WO₂ in No. 19, temperature: 300, grain: 50 by r2SCAN+U → average κ_L at 300 K without isotope scattering (r2SCAN+U, phonon BTE) 20.80 W/(m K), r2SCAN+U BTE 4ph share of heat-carrying phonon scattering at T = 300 K 1.2 %, phonon mean free path at 50% cumulative lattice thermal conductivity at 300 K (BTE, r2SCAN+U) 157.0 nm
Cu₂SiF₈ in No. 12 by derived from displacements and Berry phases for the dielectric response (r2SCAN+U+rVV10) → lowest polar phonon frequency 114 cm^-1
CsScIBr₃ in No. 14 by HSE06 → enthalpy of formation -1.9 eV atom⁻¹
CaAuGa(210) in No. 62 by r²SCAN → work function 3.3 eV
ThCoSb in No. 216, temperature: 900, bands: hse06, carriers: holes, doping: 19 by strained cells' levels (r2SCAN, without spin-orbit coupling) → DP constant for holes 1.6 eV
TiTa2W3Ru3Sn in P4/nmm by Meep, on r2SCAN → extinction ratio of the wire-grid polarizer at 248 nm 34.5 dB, transmittance of the wire-grid polarizer at 248 nm 48 %
Nb₂VGe₂ in No. 127 by r²SCAN → theoretical density 7.93 g cm⁻³, decomposition energy ΔE_d (compound minus competing phases) 77 meV atom⁻¹, energy of cohesion 5.49 eV atom⁻¹, DOS(E_F) 0.41 per eV per atom
NaCuIn2Te4 in I-42m by r2SCAN+rVV10 → calculated E_g 0.4 eV